Calculated properties

Compound, Space group, Method, Bulk modulus [GPa]
Ni2GeSi3, No. 166, r2SCAN, 148
nickel chromate (NiCrO4), No. 148, r2SCAN+U+rVV10, 52